MgCd4O5 (R-3m); r²SCAN+rVV10; net magnetization: 0.00 μB/atom